Computed values

Within PBEsol+DMFT, hexagonal Fe3GaZn2 in P6/mmm (remark: not the ground state) is found to have a largest lasting moment of a d shell in the paramagnet of 1.782 μB, a largest instantaneous moment of a d shell of 2.322 μB and a mass enhancement of the quasiparticles of 4.258.
cubic Sr2Rh in Fm-3m was studied in rev-vdW-DF2, where its mean Fermi velocity equals 3.314 10⁵ m/s.
InGaSbAs in P4/nmm was studied in PET-OMAD-S (machine-learned potential) (remark: doubtful: the cell and its end members may not have kept one structure), where its energy of mixing from InGaSb2 and InGaAs2 in the P4/nmm structure equals -1.965 meV/atom.
Sr3Ca3Ga4As8 in C2 was studied in r2SCAN meta-GGA, where its mean electron mass equals 0.36 electron masses.
rhombohedral AgRhTe2 in R-3m was studied in AM05, where its calculated band gap equals 0.0 eV.
Within HISS, rhombohedral Rb3MoO3F3 in R3 is found to have a calculated smallest direct gap of 6.573 eV.
InGe2Te3 in P-3m1 was studied in r2SCAN meta-GGA, where its resistivity times mean free path, ρλ (along c) equals 19.54 10⁻¹⁶ Ω m².
tetragonal TlHCl in I4/mmm was studied in r2SCAN meta-GGA, where its calculated band gap equals 3.9 eV.
monoclinic TaNb2Mo3 in P2/m was studied in TM, where its calculated band gap equals 0.0 eV.
Within r2SCAN meta-GGA, cubic NiAlP in F-43m is found to have a density of states within about 0.2 eV of the Fermi level of 0.148 states/eV per atom, a Drude plasma energy (mean over directions) of 2.638 eV and a resistivity times mean free path, ρλ (mean over directions) of 37.41 10⁻¹⁶ Ω m².
tetragonal RhNi4Al5 in P4/mmm was studied in PBEsol+DMFT, where its largest lasting moment of a d shell in the paramagnet equals 0.041 μB, its largest instantaneous moment of a d shell equals 1.102 μB and its mass enhancement of the quasiparticles equals 1.155.
Within r²SCAN+rVV10, rhombohedral SnZn3Se2Te2 in R3m is found to have an energy of formation of -0.4 eV per atom.